Calculated properties

SrMg$_{4}$Ti (P$\bar{6}$m2), neutral Mg antisite on the Ti site (MgTi), simulation box of 36 atoms by LDA -> mean outward relaxation of the nearest neighbours around the defect 0.230 Å, maximum atomic displacement in the host lattice 0.230 Å
Mg$_{2}$Si (Fm$\bar{3}$m), neutral Si vacancy (VSi), simulation box of 24 atoms by r2SCAN -> mean outward relaxation of the nearest neighbours around the defect -0.031 Å, maximum atomic displacement in the host lattice 0.031 Å
CaMgSi (Pnma), neutral Mg antisite on the Si site (MgSi), simulation box of 24 atoms by PBEsol -> mean outward relaxation of the nearest neighbours around the defect 0.102 Å, maximum atomic displacement in the host lattice 0.122 Å
TiCoNiSi$_{6}$ (P3m1), neutral Co antisite on the Si site (CoSi) (next to 3 Co, 6 Si and 1 Ti), simulation box of 36 atoms by PBEsol -> mean outward relaxation of the nearest neighbours around the defect -0.025 Å, maximum atomic displacement in the host lattice 0.074 Å
fluorite-type CoSi$_{2}$, neutral Si antisite on the Co site (SiCo), simulation box of 24 atoms by LDA -> mean outward relaxation of the nearest neighbours around the defect 0.144 Å, maximum atomic displacement in the host lattice 0.144 Å
InGa$_{2}$AlSb$_{4}$ (R3m), neutral Al antisite on the Ga site (AlGa) (site 1 of 2), simulation box of 32 atoms by r2SCAN -> mean outward relaxation of the nearest neighbours around the defect 0.008 Å, maximum atomic displacement in the host lattice 0.010 Å
GaAlN2 (P3m1), neutral N vacancy (next to 3 Al and 1 Ga), 32-atom cell by PBE -> mean outward relaxation of the nearest neighbours around the defect -0.032 Å, maximum atomic displacement in the host lattice 0.148 Å
ordered Ge$_{0.5}$Si$_{0.5}$O$_{2}$ (P2$_{1}$/c), neutral Si vacancy (VSi), simulation box of 36 atoms by PBEsol -> mean outward relaxation of the nearest neighbours around the defect 0.105 Å, maximum atomic displacement in the host lattice 0.160 Å
ordered GaTe$_{0.125}$Se$_{0.875}$ (P3m1), neutral Ga vacancy (VGa) (site 2 of 8), simulation box of 48 atoms by PBE+D3(BJ) -> mean outward relaxation of the nearest neighbours around the defect -0.589 Å, maximum atomic displacement in the host lattice 1.169 Å
MgHfTa$_{2}$O$_{8}$ (P2), neutral Ta vacancy (VTa) (site 1 of 2), simulation box of 24 atoms by PBE -> mean outward relaxation of the nearest neighbours around the defect 0.219 Å, maximum atomic displacement in the host lattice 0.361 Å
TiN (I4/mmm), neutral N vacancy (VN), biaxially strained by +3% in the (001) plane, cell of 32 atoms by PBE -> mean outward relaxation of the nearest neighbours around the defect 0.117 Å, maximum atomic displacement in the host lattice 0.134 Å
YScTa$_{2}$O$_{8}$ (P2), neutral O vacancy (VO) (next to 1 Sc, 1 Ta and 1 Y), simulation box of 24 atoms by r2SCAN -> mean outward relaxation of the nearest neighbours around the defect -0.030 Å, maximum atomic displacement in the host lattice 0.139 Å
ordered Ge$_{0.125}$Si$_{0.875}$ (P$\bar{4}$3m), neutral Si vacancy (VSi) (next to 4 Si), simulation box of 32 atoms by PBE -> mean outward relaxation of the nearest neighbours around the defect -0.291 Å, maximum atomic displacement in the host lattice 0.448 Å
CoGa$_{2}$O$_{4}$ (Fd$\bar{3}$m), neutral Ga vacancy (VGa), simulation box of 28 atoms by PBE -> mean outward relaxation of the nearest neighbours around the defect 0.183 Å, maximum atomic displacement in the host lattice 0.215 Å
TaNbCN (Pm), neutral Nb vacancy (VNb) (site 1 of 3), simulation box of 24 atoms by PBEsol -> mean outward relaxation of the nearest neighbours around the defect 0.005 Å, maximum atomic displacement in the host lattice 0.154 Å
InGa$_{2}$N$_{3}$ (P6$_{3}$mc), neutral In vacancy (VIn), simulation box of 36 atoms by PBE -> mean outward relaxation of the nearest neighbours around the defect 0.065 Å, maximum atomic displacement in the host lattice 0.207 Å
Y$_{4}$Bi$_{3}$Sb (Pm$\bar{3}$m), neutral Bi antisite on the Sb site (BiSb), simulation box of 32 atoms by r2SCAN -> mean outward relaxation of the nearest neighbours around the defect 0.028 Å, maximum atomic displacement in the host lattice 0.028 Å
Sc2InN3 (C2/m), neutral In vacancy, 24-atom cell by PBE -> mean outward relaxation of the nearest neighbours around the defect 0.095 Å, maximum atomic displacement in the host lattice 0.111 Å
Sr$_{2}$Pb$_{2}$O$_{3}$S (Fmm2), neutral O vacancy (VO) (site 1 of 2), simulation box of 32 atoms by rev-vdW-DF2 -> mean outward relaxation of the nearest neighbours around the defect 0.087 Å
ordered Mg$_{0.2}$Zn$_{0.8}$O (R3m), neutral O vacancy (VO) (site 1 of 5), simulation box of 30 atoms by PBEsol -> mean outward relaxation of the nearest neighbours around the defect -0.202 Å, maximum atomic displacement in the host lattice 0.274 Å
CsAsSe$_{2}$ (P2$_{1}$/c), neutral As vacancy (VAs) (site 1 of 2), simulation box of 32 atoms by PBEsol -> mean outward relaxation of the nearest neighbours around the defect -0.796 Å, maximum atomic displacement in the host lattice 2.233 Å
calcite (CaCO$_{3}$), neutral O vacancy (VO), simulation box of 30 atoms by r2SCAN -> mean outward relaxation of the nearest neighbours around the defect -0.305 Å, maximum atomic displacement in the host lattice 0.356 Å
ordered Ge$_{1.5}$Si$_{1.5}$N$_{4}$ (P$\bar{6}$), neutral Ge antisite on the Si site (GeSi), simulation box of 28 atoms by PBEsol -> mean outward relaxation of the nearest neighbours around the defect 0.077 Å, maximum atomic displacement in the host lattice 0.086 Å
InGaAl2O6 (Cm, no. 8), V_{Al}[0] center (6-fold site), supercell size: 30 atoms by PBEsol -> mean outward relaxation of the nearest neighbours around the defect 0.311 Å, maximum atomic displacement in the host lattice 0.479 Å